crystal & space group & system & theory & remark & result \\
\hline
Y5ScFe2O2 & Amm2 & - & DFT-PBEsol & doubtful & density of states within about 0.2 eV of the Fermi level 0.697 states/eV per atom; spin polarisation near the Fermi level -4.28 %; largest spin moment on one atom 1.018 μB \\
Y4Al5Zn & Amm2 & +1% uniaxial strain along [100] & DFT-PBEsol & - & density of states within about 0.2 eV of the Fermi level 0.792 states/eV per atom; energy relative to the unstrained cell 0.808 meV/atom; uniaxial stress, positive in tension 1.263 GPa \\
PdTe & P63mc & - & DFT (LDA) & - & density of states within about 0.2 eV of the Fermi level 0.866 states/eV per atom \\
CaMgCo4 & F-43m & - & N12 & - & density of states within about 0.2 eV of the Fermi level 1.383 states/eV per atom; spin polarisation near the Fermi level -67.67 %; largest spin moment on one atom 1.370 μB \\
La2Pd3CuSi4 & P-4m2 & - & rMS-RPBEl & doubtful & density of states within about 0.2 eV of the Fermi level 0.450 states/eV per atom \\
Pb3GeO & Pm-3m & in the unit cell of Pb3SiO & DFT-r2SCAN & - & density of states within about 0.2 eV of the Fermi level 0.208 states/eV per atom \\
Pt3GeS4 & Pmm2 & - & DFT-HSE06 & - & density of states within about 0.2 eV of the Fermi level 0.418 states/eV per atom \\
Zr2Ti2Ge3 & C2/m & - & SCAN & - & density of states within about 0.2 eV of the Fermi level 0.604 states/eV per atom \\
ZrAgGe & P4/nmm & in the unit cell of ZrCuGe & DFT-PBEsol & - & density of states within about 0.2 eV of the Fermi level 0.377 states/eV per atom \\
HfTi3Ge4 & Pmmm & under +3.38% shear between [100] and [010] & DFT-PBEsol & - & density of states within about 0.2 eV of the Fermi level 0.555 states/eV per atom; energy relative to the unstrained cell 2.216 meV/atom; shear stress 1.277 GPa \\
HfPtIn & P-62m & - & DFT (LDA) & - & density of states within about 0.2 eV of the Fermi level 0.285 states/eV per atom \\
Ti2Cr & I4/mmm & +3% biaxial strain parallel to (001), zero out-of-plane strain & SCAN & - & density of states within about 0.2 eV of the Fermi level 1.585 states/eV per atom; mean Fermi velocity 2.408 10⁵ m/s; energy relative to the unstrained cell 25.90 meV/atom; mean in-plane stress, positive in tension 8.925 GPa \\
ReSSe & P63mc & - & rev-vdW-DF2 & - & density of states within about 0.2 eV of the Fermi level 0.759 states/eV per atom \\
SrHg3Ga & I4mm & - & DFT-PBEsol & - & density of states within about 0.2 eV of the Fermi level 0.437 states/eV per atom \\
Ni2AgSn6 & C2/m & +1.5% biaxial strain in the (001) plane & vdW-DF-cx & - & density of states within about 0.2 eV of the Fermi level 0.476 states/eV per atom \\
YIr3Si2 & P6/mmm & - & AM05 & - & density of states within about 0.2 eV of the Fermi level 0.313 states/eV per atom \\
Tb3ZrP4 & Cmmm & - & DFT-HSE06 & - & density of states within about 0.2 eV of the Fermi level 0.199 states/eV per atom; spin polarisation near the Fermi level 0.03 %; largest spin moment on one atom 6.029 μB \\
TiCrAlC & P-3m1 & - & rSCAN & - & density of states within about 0.2 eV of the Fermi level 0.421 states/eV per atom \\
Pt2Ni3Pb4 & P3m1 & at 9 GPa & r²SCAN+SOC & - & density of states within about 0.2 eV of the Fermi level 0.463 states/eV per atom \\
Sr6IrO & P-31m & +1.6% uniaxial strain along [0001] & DFT-PBEsol & - & density of states within about 0.2 eV of the Fermi level 0.664 states/eV per atom; energy relative to the unstrained cell 1.775 meV/atom; uniaxial stress, positive in tension 0.914 GPa \\
YbAu2 & Fd-3m & - & DFT-PBEsol & doubtful: two programs disagree under PBEsol & density of states within about 0.2 eV of the Fermi level 0.517 states/eV per atom \\
FeSiO3 & Pmma & - & rev-vdW-DF2 & doubtful: it relaxed to a cell whose proportions differ from the given one's by over 8% & density of states within about 0.2 eV of the Fermi level 0.492 states/eV per atom; spin polarisation near the Fermi level -94.58 %; largest spin moment on one atom 3.564 μB \\
Rh5Co & P-3m1 & - & vdW-DF-cx & - & density of states within about 0.2 eV of the Fermi level 1.288 states/eV per atom; spin polarisation near the Fermi level -6.12 %; largest spin moment on one atom 1.615 μB \\
CuSbAs2 & I-42d & -3% (001) biaxial strain & DFT-PBEsol & - & density of states within about 0.2 eV of the Fermi level 0.210 states/eV per atom; energy relative to the unstrained cell 11.70 meV/atom; mean in-plane stress, positive in tension -2.633 GPa \\